First-principles data

Calculations on Cd2GeO6Sn (R3) with r²SCAN yield a cell volume per atom of 11.3 Å^3/atom.